We ran MACE-MPA-0+D3(BJ) (machine-learned potential) on LiBiO2 (P4mm) (+3% biaxial strain in the (100) plane) (remark: doubtful: the cell's symmetry or starting geometry may have kept it from a lower structure) and found that its strain energy is 0.548 meV atom⁻¹ and its average in-plane stress (tensile positive) is 0.242 GPa.
When hafnium titanium niobium nitride (Hf2Ti2NbN5) (R3m) (+1% biaxial strain in the (0001) plane) is calculated with PET-OMat-S (machine-learned potential), the strain energy is 2.720 meV atom⁻¹ and the average in-plane stress (tensile positive) is 3.991 GPa.
We ran PBE+D3(BJ) on trigonal Te (-1.5% biaxial strain in the (11-20) plane) and found that its strain energy is 4.280 meV atom⁻¹ and its average in-plane stress (tensile positive) is -1.474 GPa.
When Sc3InGaN5 (I4mm) (+1% uniaxial strain along [001], other dimensions held) is calculated with DFT (PBE), the strain energy is 1.038 meV atom⁻¹ and the uniaxial stress σ (positive in tension) is 2.800 GPa.
When Al3PAs2 (Imm2) (+2% uniaxial strain along [010], other dimensions held) is calculated with GFN1-xTB (tight binding), the strain energy is 3.022 meV atom⁻¹ and the uniaxial stress σ (positive in tension) is 2.200 GPa.
When zinc-blende CdTe (+1.5% biaxial strain in the (001) plane, other dimensions held) is calculated with PBEsol+D3, the strain energy is 3.960 meV atom⁻¹ and the average in-plane stress (tensile positive) is 1.372 GPa.
We ran PET-MAD-S 1.6 (machine-learned potential) on tin germanide (SnGe) (R3m) (+1.5% biaxial strain in the (0001) plane) and found that its strain energy is 3.821 meV atom⁻¹ and its average in-plane stress (tensile positive) is 1.359 GPa.
We ran DFT (PBEsol) on cesium copper fluoride (Cs2CuF6) (Fm-3m) (-1.5% biaxial strain in the (001) plane) (remark: doubtful) and found that its strain energy is 0.141 meV atom⁻¹.
We ran DFT (PBE) on La4S5O (Cm) (-1.2% biaxial strain in the (001) plane) and found that its strain energy is 1.929 meV atom⁻¹ and its average in-plane stress (tensile positive) is -1.001 GPa.
When Al2AsSb (R3m) (+3.6% shear strain between [0001] and [1-100]) is calculated with PET-OMat-S (machine-learned potential), the strain energy is 2.959 meV atom⁻¹ and the σ_shear is 0.979 GPa.
When lithium iron nitride (Li3FeN2) (Ibam) (+2.4% uniaxial strain along [010]) is calculated with PET-OMat-S (machine-learned potential), the strain energy is 3.350 meV atom⁻¹ and the uniaxial stress σ (positive in tension) is 4.875 GPa.
When the Mn-Pt-Pd compound Mn5Pt2Pd3 (P2/m) (+1.2% biaxial strain in the (010) plane) is calculated with SevenNet-0 (machine-learned potential), the strain energy is 1.528 meV atom⁻¹ and the average in-plane stress (tensile positive) is 1.453 GPa.
We ran r2SCAN meta-GGA on alpha-WO3 (P4/ncc) (+1.2% biaxial strain in the (001) plane) and found that its strain energy is 2.009 meV atom⁻¹ and its average in-plane stress (tensile positive) is 1.853 GPa.
We ran PET-OMat-S+D3(BJ) (machine-learned potential) on γ-In2S3 (+2% biaxial strain in the (0001) plane, other dimensions held) and found that its strain energy is 8.336 meV atom⁻¹ and its average in-plane stress (tensile positive) is 2.843 GPa.
When iron nickel boride (Fe3NiB4) (Cm) (-1% uniaxial strain along [100]) is calculated with MACE-MPA-0 (machine-learned potential), the strain energy is 0.527 meV atom⁻¹ and the uniaxial stress σ (positive in tension) is -2.134 GPa.
When zirconium molybdenum silicide (ZrMoSi4) (P2) (-0.8% biaxial strain in the (010) plane) is calculated with MACE-MPA-0 (machine-learned potential), the strain energy is 2.039 meV atom⁻¹ and the average in-plane stress (tensile positive) is -2.758 GPa.
We ran PET-OMAD-S (machine-learned potential) on the Pd-Au-Sn compound PdAuSn8 (C222) (-3% biaxial strain in the (100) plane) and found that its strain energy is 12.51 meV atom⁻¹ and its average in-plane stress (tensile positive) is -2.957 GPa.
When gold cobalt arsenide (AuCoAs2) (P-3m1) (+1.5% biaxial strain in the (10-10) plane) is calculated with PET-MAD-S 1.6 (machine-learned potential) (remark: doubtful: the cell's symmetry or starting geometry may have kept it from a lower structure), the strain energy is -0.162 meV atom⁻¹.
We ran SevenNet-0+D3(BJ) (machine-learned potential) on cubic NaTaO3 (-1.5% uniaxial strain along [001]) and found that its strain energy is 3.785 meV atom⁻¹ and its uniaxial stress σ (positive in tension) is -6.636 GPa.
When In2Ga2As3Sb (Cm) (-1.5% biaxial strain in the (001) plane) is calculated with PET-OMAD-S (machine-learned potential), the strain energy is 3.256 meV atom⁻¹ and the average in-plane stress (tensile positive) is -1.308 GPa.
When Cd4Hg4Te7Se (P3m1) (+1.6% biaxial strain in the (10-10) plane) is calculated with Stillinger-Weber (force field), the strain energy is 3.744 meV atom⁻¹ and the average in-plane stress (tensile positive) is 1.127 GPa.
When paraelectric LiTaO3 (-1.5% uniaxial strain along [1-100]) is calculated with PW91, the strain energy is 1.775 meV atom⁻¹ and the uniaxial stress σ (positive in tension) is -3.522 GPa.
We ran DFT (PBE) on 2H-CuInO2 (P63/mmc) (+2.4% biaxial strain in the (0001) plane) and found that its strain energy is 8.477 meV atom⁻¹ and its average in-plane stress (tensile positive) is 3.835 GPa.
When Zn3SSeTe (P3m1) (+0.75% biaxial strain in the (0001) plane) is calculated with PET-OMat-S (machine-learned potential), the strain energy is 0.875 meV atom⁻¹ and the average in-plane stress (tensile positive) is 0.766 GPa.
We ran rigid-ion Morse (force field) on Mg2SiO4 (P-3m1) (+3% biaxial strain in the (10-10) plane) and found that its strain energy is 13.37 meV atom⁻¹ and its average in-plane stress (tensile positive) is 6.417 GPa.
We ran PBE+D3(BJ) on indium gallium arsenide (InGa3As4) (Cm) (+1.6% biaxial strain in the (100) plane) and found that its strain energy is 5.443 meV atom⁻¹ and its average in-plane stress (tensile positive) is 2.121 GPa.
We ran PET-MAD-S 1.6 (machine-learned potential) on titanium molybdenum phosphide (TiMoP) (Pmn21) (+2.4% biaxial strain in the (001) plane, other dimensions held) and found that its strain energy is 18.70 meV atom⁻¹ and its average in-plane stress (tensile positive) is 9.891 GPa.
When Sb2OSe2 (P4/nmm) (-3% uniaxial strain along [100]) is calculated with PBE+D3(BJ), the strain energy is 4.627 meV atom⁻¹ and the uniaxial stress σ (positive in tension) is -1.499 GPa.
We ran r2SCAN meta-GGA on a sheet of MoSSe (+3% biaxial strain in its plane) and found that its strain energy is 25.08 meV atom⁻¹ and its mean normal membrane stress (tension positive) is 4.271 N/m.
We ran PET-OMat-S (machine-learned potential) on cubic K2SiF6 (Fm-3m) (-0.8% uniaxial strain along [001]) and found that its strain energy is 0.066 meV atom⁻¹ and its uniaxial stress σ (positive in tension) is -0.169 GPa.
We ran MACE-MPA-0 (machine-learned potential) on Ru2GeSi (Pmn21) (+1% biaxial strain in the (001) plane, other dimensions held) and found that its strain energy is 3.575 meV atom⁻¹ and its average in-plane stress (tensile positive) is 3.889 GPa.
When Pt5NiGe2Si2 (Cm) (-1% biaxial strain in the (001) plane) is calculated with DFT (PBE) (remark: doubtful: it includes the strain energy of another functional's geometry), the strain energy is 12.58 meV atom⁻¹.